{"formula": "AlN(0001), with OH on three in four of the top Al atoms and H2O on the rest", "case": "etch step *Al + *OH + HF(g) + HF(g) → *Al-F + HF(g) + H2O(g) (HF turning OH into H2O, with a second HF as the proton's relay), 1.00 nm² cell", "xc": "r²SCAN+rVV10", "remark": "other bonds change too; the polar slab has an unscreened field; the surface is metastable, as it has a lower form", "outward surface dipole change per cell from before to after the step, with any gas-phase product removed [e Å]": -0.07}
{"formula": "ZnO(10-10) (wurtzite, P6_3mc, clean surface)", "case": "etch step PF3(g) → F (on 2 Zn) + PF2 (on 1 O and 1 Zn) (PF3 breaking its P-F bond), in-plane cell area of 1.34 nm²", "xc": "r²SCAN+rVV10", "remark": "the saddle covers only a later part of the step", "out-of-plane dipole change per cell at the transition state (relative to the surface before reaction, positive outwards) [e Å]": -0.29}
{"formula": "Si(100)-2×1 with the dangling bond of every dimer atom saturated by one F", "case": "etch step (*Si)2SnF2 + HF(g) → (*Si)SnF3 + *SiH (HF breaking the Sn-Si back bond; once the site has reacted with 1 F2; Sn in place of the reacting Si atom), in-plane cell area of 1.18 nm²", "xc": "r²SCAN+rVV10", "out-of-plane dipole change per cell at the transition state (relative to the surface before reaction, positive outwards) [e Å]": -0.10, "Hirshfeld charge of the reacting Si in the TS [e]": -0.03, "Hirshfeld charge of the reacting Sn in the TS [e]": 0.56, "Hirshfeld charge of the reacting F in the TS [e]": -0.15, "Hirshfeld charge of the reacting H in the TS [e]": 0.02, "Δμ_⊥ per cell (initial surface → adsorbed products, outward positive) [e Å]": -0.06}
{"formula": "H-terminated Si0.5Ge0.5(100)-(2×1) with one H per dimer atom", "case": "etch step (*Si)2Si(OH)2 + H2O(g) → (*Si)Si(OH)3 + *SiH (H2O breaking the Si-Si back bond; once the site has reacted with 1 H2O), Si site, nearest neighbors before the step: O 1.64 Å, O 1.65 Å, Si 2.36 Å, Si 2.36 Å, bond broken: 2.36 Å, cell area: 1.22 nm²", "xc": "r²SCAN+rVV10", "remark": "one random arrangement of the alloy", "out-of-plane dipole change per cell at the transition state (relative to the surface before reaction, positive outwards) [e Å]": -0.06, "Hirshfeld charge of the reacting O in the TS [e]": -0.12, "Hirshfeld charge of the reacting H in the TS [e]": 0.14, "Δμ_⊥ per cell (initial surface → adsorbed products, outward positive) [e Å]": -0.10}